DFT results

derived from a search for surface states (r2SCAN) gives RbSnTeCl (space group #31) a fraction of the bulk semilocal band gap retained at the surface of 99 %.